formula, space group, functional, result
Cu3Si, "Pmm2, #25", DFT (r2SCAN), mean Bader charge (Cu) -0.02 e; mean Bader charge (Si) 0.05 e
C6H4AgNO2, P21/c, r²SCAN with spin–orbit coupling, valence spin splitting 0.00 meV; valence spin splitting coefficient α 0.00 eV Å; conduction spin splitting 0.00 meV; conduction spin splitting coefficient α 0.00 eV Å
NaAu2O4, I41/a, DFT (r2SCAN), nearest neighbours (Au–O) 1.97 Å; nearest neighbours (Na–O) 2.55 Å
Pd6Au5As, Immm, DFT (r2SCAN), permittivity at 633 nm (ε1) -7.6; permittivity at 633 nm (ε2) 18